First-principles data

the gas-phase reaction Bi(OiPr)3 → BiH(OiPr)2 + Me2CO | transition-state theory on CCSD(T)//PBE0-D3(BJ) (remark: not checked against measurements) | log10[k∞(200 °C)/s⁻¹] -3.5 | log10[k∞(300 °C)/s⁻¹] -0.4 | log10[k∞(400 °C)/s⁻¹] 1.7
the gas-phase reaction PH2(NMe2) → PH + HNMe2 | transition-state theory on ωB97M-V//PBE0-D3(BJ) (remark: not checked against measurements; the saddle lies below the separated products; the products need a change of spin) | log10[k∞(200 °C)/s⁻¹] -11.0 | log10[k∞(300 °C)/s⁻¹] -6.7 | log10[k∞(400 °C)/s⁻¹] -3.8
gas-phase reaction Se(NEtMe)2 → SeH(NEtMe) + MeN=CHMe | transition-state theory on PBE0-D3(BJ) (remark: not checked against measurements) | log10[k∞(200 °C)/s⁻¹] -6.1 | log10[k∞(300 °C)/s⁻¹] -2.6 | log10[k∞(400 °C)/s⁻¹] -0.2
gas-phase reaction SbH2(NHMe) → SbH3 + HN=CH2 | transition-state theory on r²SCAN-D4//PBE0-D3(BJ) (remark: not checked against measurements) | log10[k∞(200 °C)/s⁻¹] -18.7 | log10[k∞(300 °C)/s⁻¹] -13.1 | log10[k∞(400 °C)/s⁻¹] -9.2
the gas-phase reaction RuHF4 → RuF3 + HF | transition-state theory on PBE0-D3(BJ) (remark: not checked against measurements; a lower saddle may have been missed) | log10[k∞(200 °C)/s⁻¹] 6.5 | log10[k∞(300 °C)/s⁻¹] 7.8 | log10[k∞(400 °C)/s⁻¹] 8.7
gas-phase reaction InH2(CF3) → InH + CHF3 | transition-state theory on ωB97M-V//PBE0-D3(BJ) (remark: not checked against measurements) | log10[k∞(200 °C)/s⁻¹] -12.5 | log10[k∞(300 °C)/s⁻¹] -8.0 | log10[k∞(400 °C)/s⁻¹] -4.8
gas-phase reaction Hf(OMe)3(OiPr) → HfH(OMe)3 + Me2CO | transition-state theory on r²SCAN-D4//PBE0-D3(BJ) (remark: not checked against measurements; the saddle lies below the separated products) | log10[k∞(200 °C)/s⁻¹] -6.8 | log10[k∞(300 °C)/s⁻¹] -3.3 | log10[k∞(400 °C)/s⁻¹] -0.8
gas-phase reaction AsH2(iPr) → AsH3 + propene | transition-state theory on ωB97M(2)//PBE0-D3(BJ) (remark: not checked against measurements) | log10[k∞(200 °C)/s⁻¹] -16.5 | log10[k∞(300 °C)/s⁻¹] -11.2 | log10[k∞(400 °C)/s⁻¹] -7.5
gas-phase reaction GaMe2(vinyl) → GaHMe2 + C2H2 | transition-state theory on PBE0-D3(BJ) (remark: not checked against measurements) | log10[k∞(200 °C)/s⁻¹] -11.3 | log10[k∞(300 °C)/s⁻¹] -7.0 | log10[k∞(400 °C)/s⁻¹] -4.0
gas-phase reaction W(NEtMe)6 → W(NHMe)(NEtMe)5 + C2H4 | transition-state theory on ωB97M(2)//PBE0-D3(BJ) (remark: not checked against measurements) | log10[k∞(200 °C)/s⁻¹] -18.4 | log10[k∞(300 °C)/s⁻¹] -12.9 | log10[k∞(400 °C)/s⁻¹] -9.0
gas-phase reaction Al(OiPr)3 → Al(OH)(OiPr)2 + propene | transition-state theory on CCSD(T)//PBE0-D3(BJ) (remark: not checked against measurements) | log10[k∞(200 °C)/s⁻¹] -15.1 | log10[k∞(300 °C)/s⁻¹] -9.9 | log10[k∞(400 °C)/s⁻¹] -6.2
gas-phase reaction TeH(NMe2) → Te + HNMe2 | transition-state theory on r²SCAN-D4//PBE0-D3(BJ) (remark: not checked against measurements; the products need a change of spin) | log10[k∞(200 °C)/s⁻¹] -0.9 | log10[k∞(300 °C)/s⁻¹] 1.5 | log10[k∞(400 °C)/s⁻¹] 3.3
gas-phase reaction SnCl3(NHEt) → SnHCl3 + HN=CHMe | transition-state theory on PBE0-D3(BJ) (remark: not checked against measurements) | log10[k∞(200 °C)/s⁻¹] -11.2 | log10[k∞(300 °C)/s⁻¹] -6.9 | log10[k∞(400 °C)/s⁻¹] -3.9
gas-phase reaction AlH2(iBu) → AlH + isobutane | transition-state theory on PBE0-D3(BJ) (remark: not checked against measurements) | log10[k∞(200 °C)/s⁻¹] -17.9 | log10[k∞(300 °C)/s⁻¹] -12.4 | log10[k∞(400 °C)/s⁻¹] -8.5
gas-phase reaction Zn(nPr)Cl → ZnHCl + propene | transition-state theory on CCSD(T)//PBE0-D3(BJ) (remark: not checked against measurements) | log10[k∞(200 °C)/s⁻¹] -10.0 | log10[k∞(300 °C)/s⁻¹] -5.9 | log10[k∞(400 °C)/s⁻¹] -3.0
gas-phase reaction SeH(CF3) → Se + CHF3 | transition-state theory on r²SCAN-D4//ωB97M-V (remark: not checked against measurements; the products need a change of spin) | log10[k∞(200 °C)/s⁻¹] -15.5 | log10[k∞(300 °C)/s⁻¹] -10.6 | log10[k∞(400 °C)/s⁻¹] -7.1
gas-phase reaction W(OiPr)6 → WH(OiPr)5 + Me2CO | transition-state theory on ωB97M(2)//PBE0-D3(BJ) (remark: not checked against measurements) | log10[k∞(200 °C)/s⁻¹] -10.4 | log10[k∞(300 °C)/s⁻¹] -6.1 | log10[k∞(400 °C)/s⁻¹] -3.1
gas-phase reaction SnMe(NMe2)3 → SnHMe(NMe2)2 + MeN=CH2 | transition-state theory on CCSD(T)//PBE0-D3(BJ) (remark: not checked against measurements) | log10[k∞(200 °C)/s⁻¹] -13.6 | log10[k∞(300 °C)/s⁻¹] -8.9 | log10[k∞(400 °C)/s⁻¹] -5.6
gas-phase reaction GaH2(iPr) → GaH + C3H8 | transition-state theory on r²SCAN-D4//PBE0-D3(BJ) (remark: not checked against measurements) | log10[k∞(200 °C)/s⁻¹] -8.4 | log10[k∞(300 °C)/s⁻¹] -4.6 | log10[k∞(400 °C)/s⁻¹] -2.0
gas-phase reaction BMe2(O2CH) → BHMe2 + CO2 | transition-state theory on CCSD(T)//PBE0-D3(BJ) (remark: not checked against measurements) | log10[k∞(200 °C)/s⁻¹] -2.7 | log10[k∞(300 °C)/s⁻¹] 0.2 | log10[k∞(400 °C)/s⁻¹] 2.3
the gas-phase reaction Hf(OMe)3(OEt) → HfH(OMe)3 + MeCHO | transition-state theory on ωB97M(2)//ωB97M-V (remark: not checked against measurements; the saddle lies below the separated products) | log10[k∞(200 °C)/s⁻¹] -9.4 | log10[k∞(300 °C)/s⁻¹] -5.4 | log10[k∞(400 °C)/s⁻¹] -2.5
gas-phase reaction Zr(NEt2)(OMe)3 → ZrH(OMe)3 + EtN=CHMe | transition-state theory on r²SCAN-D4//PBE0-D3(BJ) (remark: not checked against measurements; the saddle lies below the separated products) | log10[k∞(200 °C)/s⁻¹] -4.1 | log10[k∞(300 °C)/s⁻¹] -1.1 | log10[k∞(400 °C)/s⁻¹] 1.0
gas-phase reaction InH2(NCO) → InH + HNCO | transition-state theory on ωB97M-V//PBE0-D3(BJ) (remark: not checked against measurements) | log10[k∞(200 °C)/s⁻¹] -9.7 | log10[k∞(300 °C)/s⁻¹] -5.6 | log10[k∞(400 °C)/s⁻¹] -2.7
gas-phase reaction Ti(MeCp)Et3 → Ti(MeCp)HEt2 + C2H4 | transition-state theory on PBE0-D3(BJ) (remark: not checked against measurements) | log10[k∞(200 °C)/s⁻¹] -3.4 | log10[k∞(300 °C)/s⁻¹] -0.5 | log10[k∞(400 °C)/s⁻¹] 1.5